First-principles data

| Formula | Space group | Case | Method | Remark | Surface energy [J/m2] |
|---|---|---|---|---|---|
| (101) Ba₁₅GdMgSc₁₅O₄₀ surface | #1 | - | r2SCAN meta-GGA | - | 1.04 |
| (011) KLiAgSbSe₂S₂ surface | #5 | - | r2SCAN+rVV10 | - | 0.37 |
| (101̄1) Hf₃Mo₂Si₃ surface | #193 | - | r2SCAN meta-GGA | - | 2.40 |
| (101̄3) LiBaSb surface | #194 | - | r2SCAN+rVV10 | perhaps lowered by a distortion | 0.71 |
| (101̄) MgWN₂ surface | #11 | - | r2SCAN meta-GGA | - | 1.25 |
| (011̄8) CaHfZr₂C₂N₂ surface | #160 | - | r2SCAN meta-GGA | - | 1.39 |
| (0001) CsScO₂ surface | #166 | - | r2SCAN+rVV10 | may be polar | 2.22 |
| HgAl4 | Cmcm | (010) surface | r2SCAN meta-GGA | - | 0.29 |
| (101̄1) CuAs surface | #194 | - | r2SCAN meta-GGA | - | 0.57 |
| (013) ordered La₂Te₁.₅S₁.₅ surface | #26 | - | r2SCAN+rVV10 | may be polar | 0.71 |
| (201) RbSr₃Cu₁₂O₁₆ surface | #12 | - | r2SCAN meta-GGA | - | 0.62 |
| α-PbO2-type SnO2 | Pbcn | (021) surface | r2SCAN+rVV10 | - | 1.78 |